Simulation summary

compound; symmetry; system; functional; remark; result
tetragonal TaNb2Au3; P4/mmm; -; MACE-MPA-0 (machine-learned potential); without LO-TO splitting; highest zone-center phonon frequency 171 cm-1
tetragonal CaCdCu; P4/nmm; -; GGA-PBEsol; -; "resistivity times mean free path, ρλ (in the basal plane) 9.453 10⁻¹⁶ Ω m²; resistivity times mean free path, ρλ (along c) 22.48 10⁻¹⁶ Ω m²; Poisson's ratio (Hill average) 0.333; longitudinal speed of sound in a polycrystal 3.692 km/s; transverse speed of sound in a polycrystal 1.846 km/s; elastic Debye temperature 219.6 K"
tetragonal Ca2Ir2ZnSi; P4mm; -; GGA-PBEsol; -; "elastic constant C44 33.87 GPa; Poisson's ratio (Hill average) 0.230; longitudinal speed of sound in a polycrystal 3.972 km/s; transverse speed of sound in a polycrystal 2.353 km/s; elastic Debye temperature 285.4 K"
Ti4MoWC4; Pm; +0.75% biaxial strain in the (001) plane; PET-MAD-S 1.6 (machine-learned potential); -; "energy relative to the unstrained cell 1.643 meV/atom; mean in-plane stress, positive in tension 2.956 GPa"